Calculated properties

HfIr3, (111) film, about 9 Å thick
functional: LDA
density of states within about 0.2 eV of the Fermi energy: 1.062 states/eV per atom

In2Ga6TeSe7 in P3m1
functional: MACE-MPA-0+D3(BJ) (machine-learned potential)
isotropic shear modulus μ (Hill approximation): 18.36 GPa
Young's modulus E in the Hill approximation: 45.96 GPa
stiffness matrix element C11: 76.28 GPa
stiffness matrix element C12: 24.42 GPa
stiffness matrix element C13: 11.55 GPa
stiffness matrix element C33: 44.01 GPa